Computed values

With r2SCAN+D3(BJ), we obtain for an iodine substitutional on tellurium (next to 2 In, 1 La and 3 Sr) in monoclinic Sr2LaInTe4 (strontium lanthanum indium telluride) [P2/m] (1 of 16 replaced) (remark: doubtful: it includes the strain energy of another functional's geometry) a ΔE_sub of -0.09 eV.

With SOGGA11, we obtain for tetragonal Co3IrPt4Si4 (cobalt iridium platinum silicide) [I-42m] a density of states within about 0.4 eV of the Fermi energy of 0.840 states/eV per atom and a ΔE_mix vs. P4/nmm CoPtSi and P4/nmm IrPtSi of -1.021 meV/atom.

With GGA-PBEsol, we obtain for the orthorhombic intermetallic Mg2Y3Au3Zn (010) surface [Amm2] (13.0 Å thick film) an electron work function of 3.43 eV.

Calculations on the (100) face of tetragonal CaCoMnGe2 (calcium cobalt manganese germanide) [I-4m2] (5.9 Å thick film) with HSE06 (remark: doubtful) yield a spin polarisation near the Fermi level of 46.29 %.

Calculations on a neutral vacancy on the manganese sublattice (site 1 of 3) in rhombohedral V2Mn3CoSi2 (vanadium manganese cobalt silicide) [R3m] (supercell of 32 atoms) with PBEsol+DMFT yield a maximum dynamically screened moment of a d shell in the paramagnetic state of 0.271 μB and a maximum instantaneous local moment of a d shell of 1.867 μB.

Calculations on the (001) surface of Ag6Al [C2/m] (6.3 Å film) with EAM (force field) yield an E_surf of 1.11 J m⁻².

Calculations on the (11-20) surface of BaAgZn2 [R3m] (11.2 Å film) with HISS yield a density of states within about 0.2 eV of the Fermi energy of 0.596 states/eV per atom.

Calculations on a selenium substitutional on phosphorus in hexagonal TiHfAsP [P6_3mc] (1 of 8 replaced) with GGA-PBEsol yield a density of states within about 0.4 eV of the Fermi energy of 0.335 states/eV per atom.

Calculations on a tellurium substitutional on antimony (next to 3 Al and 1 Ga) in monoclinic Al5Ga3As6Sb2 [Cm] (1 of 6 replaced) with r²SCAN (remark: doubtful) yield a ΔE_sub of 0.26 eV.

Calculations on a rhodium substitutional on niobium in hexagonal niobium diboride (1 of 8 replaced) with r²SCAN yield a length of lattice vector a of 3.082 angstrom, a unit-cell parameter c of 3.376 angstrom, an avg. dopant–NN distance (12 neighbors) of 2.498 angstrom and a change in average atomic volume of 0.778 %.

Calculations on the (100) surface of SrAu2AgGe [Imm2] (8.8 Å film) with HSE06 (remark: doubtful: it includes the strain energy of another functional's geometry) yield an E_surf of 0.79 J m⁻².

With HISS+SOC, we obtain for the rhombohedral BiKSeTe (11-20) surface [R3m] (10.9 Å thick film) an IP of 4.83 eV.

With r2SCAN+rVV10, we obtain for the (100) surface of Pd2SeS3 [P21] (17.3 Å film) an electron affinity of 4.64 eV.

With PET-MAD-S 1.6 (machine-learned potential), we obtain for an arsenic substitutional on selenium (site 2 of 3) in triclinic Tl2GeSe3 [P-1] (1 of 18 replaced) a ΔE_sub of 1.81 eV.

Calculations on the (010) face of monoclinic Y2ScAlN4 (yttrium scandium aluminum nitride) [C2/m] (4.9 Å thick film) with GGA-PBEsol yield an IP of 3.29 eV.

With r²SCAN, we obtain for a mercury substitutional on aluminum (site 4 of 6) in trigonal ScAl3N4 (scandium aluminum nitride) [P3m1] (1 of 18 replaced) a net μ_spin per cell of 1 μB and a highest spin moment of any atom of 0.208 μB.

With HISS, we obtain for triclinic ScAu3O6 (scandium gold oxide) [P-1] (remark: doubtful) a calculated width of the largest electronic gap close to EF of 3.566 eV and a calculated occupied-unoccupied gap of 3.566 eV.

Calculations on the (101) face of tetragonal LuAgTe2 (lutetium silver telluride) [P-42_1m] (7.7 Å thick film) with AM05 yield an IP of 5.22 eV.

With vdW-DF2, we obtain for a neutral zirconium-on-gallium antisite defect in orthorhombic Zr5Ga2Sb (zirconium gallium antimonide) [Fmmm] (relative to the pure elements, supercell of 32 atoms) (remark: doubtful: it includes the strain energy of another functional's geometry) an E_form of 1.85 eV.

Calculations on a thin (010)-oriented layer of intermetallic ScHfAu4 (thickness ≈ 9 Å, indexed as {100} in the underlying tetragonal cell, Ag substituted for the outermost Au) with HSE06 yield a calculated bandgap energy of 0.00 eV.

Calculations on the (100) face of tetragonal LaCuRhGe2 (lanthanum copper rhodium germanide) [I-4m2] (6.3 Å thick film) with HSE06 yield an electron work function of 3.65 eV.

With HSE06, we obtain for the B2 TlLi (110) surface (12.1 Å thick film) a calculated bandgap energy of 0.00 eV.

Calculations on Ge substituting for Bi (site 1 of 2) in La4Bi3Te [I4/mmm] (1 in 12) with GGA-PBEsol yield a density of states within about 0.4 eV of the Fermi energy of 0.315 states/eV per atom.

Calculations on a neutral Zn-on-Y antisite (site 3 of 3) in Y6ZnGeN8 [P-42m] (32-atom cell) with HSE12s yield a calculated width of the largest electronic gap close to EF of 0.713 eV, a calculated occupied-unoccupied gap of 0.000 eV, a net μ_spin per cell of 1 μB and a highest spin moment of any atom of 0.254 μB.

Calculations on a gadolinium substitutional on hafnium in rock-salt hafnium(III) nitride [Fm-3m] (1 of 16 replaced) with r²SCAN yield a density of states within about 0.4 eV of the Fermi energy of 0.290 states/eV per atom, a spin polarisation near the Fermi level of -1.55 %, a net μ_spin per cell of 6.818 μB and a highest spin moment of any atom of 6.826 μB.

With GGA-PBEsol, we obtain for Re6Fe6Al3Ga [Fmm2] a calculated bandgap energy of 0.00 eV.

With r²SCAN, we obtain for the alpha-gallia (0001) surface [R-3c] (6.7 Å thick film) an E_surf of 1.19 J m⁻².

Calculations on monoclinic AuCa2AsO6 [C2/m] with AM05 (remark: doubtful: it includes the strain energy of another functional's geometry) yield an E_f of -1.69 eV/atom.

Calculations on a neutral Ge vacancy in Sr4GeS5 [I4] (40-atom cell) with MGGAC yield a calculated occupied-unoccupied gap of 1.459 eV.

Calculations on a silver substitutional on manganese (12-fold site) in antiperovskite tetramanganese nitride [Pm-3m] (1 of 32 replaced) with GGA-PBEsol (remark: doubtful) yield a ΔE_sub of 0.41 eV.

Calculations on the rhombohedral intermetallic V3Ru2Ga2 (10-11) surface [R-3m] (10.7 Å thick film) with r²SCAN yield a mean nearest-neighbour (NN) spacing of 2.484 angstrom, a z_max − z_min of the slab's atomic positions of 10.09 angstrom and a shortest interatomic distance of 2.423 angstrom.

With optB86b-vdW, we obtain for hexagonal BaMo3Te3 (barium molybdenum telluride) [P6_3/m] a density of states within about 0.4 eV of the Fermi energy of 0.609 states/eV per atom.